According to r2SCAN+rVV10, amorphous (TiO2)0.837(Nb2O5)0.163 (remark: a learned potential made the glass) has a Born effective charge averaged over Nb atoms of 6.42 e, a Born effective charge averaged over O atoms of -2.63 e and a Born effective charge averaged over Ti atoms of 5.37 e. According to r²SCAN, amorphous Ta62Nb23Pd7B8 (at.%) (remark: a learned potential made the glass; this method failed its lab check) has an overall thermal conductivity λ at room temperature of 5.52 W/mK, an electronic thermal conductivity at room temperature of 5.01 W/mK and a phonon contribution to the thermal conductivity at room temperature of 0.51 W/mK. According to HSE, a lead substitutional on hafnium (Pb_Hf) in amorphous O45.45Hf18.18Si18.18N18.18 (remark: this method missed its lab check in oxides; a learned potential made the glass; only 3 of 6 sites gave a value) has a standard deviation over sites of the vertical charge transition level above the VBM, charge -2 to -1 of 0.36 eV. At the r2SCAN+rVV10 level, amorphous (Nb2O5)0.386(Ta2O5)0.129(TiO2)0.182(TeO2)0.303 (remark: a learned potential made the glass) shows a harmonic heat capacity at 500 K of 0.500 J/g·K and a harmonic heat capacity at 600 K of 0.518 J/g·K.